PdInF₆ (P-1) | SevenNet-0 (machine-learned potential) (remark: without LO-TO splitting) | highest phonon wavenumber at q = 0 (without LO–TO splitting) 505 cm⁻¹